Calculated properties

pristine TiN(100), reaction Ru(tmm)(CO)3 → Ru(tmm)(CO)2* + CO* (Ru(tmm)(CO)3 = tricarbonyl(trimethylenemethane)ruthenium) at a full inhibitor layer of octylphosphonic acid (bound by OctPO3H2 → PC8H18O3* + ½ H2; 5.0 per nm²), cell footprint 1.78 nm² by optB88-vdW//r²SCAN+rVV10 (remark: not checked against measurements; from a constrained structure, not a true saddle) -> transition-state energy (relative to the separated reactants) 4.94 eV, activation barrier (from the adsorbed state) 5.48 eV, shift of the transition-state energy by the inhibitor (inhibited less uninhibited surface, each at its best site) 5.52 eV
amorphous HfO2 with 6.7 OH/nm², reaction O-H* + HfCl4 → O-HfCl3* + HCl at a full inhibitor layer of isopropanol (bound by iPrOH + OH* → C3H7O* + H2O; 5.0 per nm²), cell footprint 1.19 nm² by rev-vdW-DF2//r²SCAN+rVV10 (remark: not checked against measurements; from a constrained structure, not a true saddle; one patch of a glass that a learned potential made) -> transition-state energy (relative to the separated reactants) 2.04 eV, activation barrier (from the adsorbed state) 2.44 eV, shift of the transition-state energy by the inhibitor (inhibited less uninhibited surface, each at its best site) 3.35 eV
bare Ru(0001), reaction Ru(EtCp)2 → C14H17Ru* + H* (by C-H scission; Ru(EtCp)2 = bis(ethylcyclopentadienyl)ruthenium) at a full inhibitor layer of butylsilane (bound by SiH3(nBu) → SiC4H10* + H2; 6.3 per nm²), 1.57 nm² cell by r²SCAN+rVV10 (remark: not checked against measurements; a surface atom is drawn up, over an unknown barrier; from a constrained structure, not a true saddle; the reference layer relaxed to a lower form) -> transition-state energy (relative to the separated reactants) 6.13 eV, activation barrier (from the adsorbed state) 6.81 eV, shift of the transition-state energy by the inhibitor (inhibited less uninhibited surface, each at its best site) 8.42 eV
clean W(110) surface, reaction [C8H18O3P]H* + MoCl5 → [C8H18O3P]MoCl4* + HCl at a full inhibitor layer of octylphosphonic acid (bound by OctPO3H2 → PC8H18O3* + ½ H2; 5.4 per nm²), cell footprint 1.48 nm² by optB88-vdW//r²SCAN+rVV10 (remark: not checked against measurements; from a constrained structure, not a true saddle) -> transition-state energy (relative to the separated reactants) 1.92 eV